PBEsol+DMFT run on beta-gallium monoselenide, Fe replacing Se (Fe_Se), 1-in-16 replacement finished: maximum long-time d-shell magnetic moment in the paramagnetic phase = 3.850 μB, highest instantaneous on-site magnetic moment of the d electrons = 3.926 μB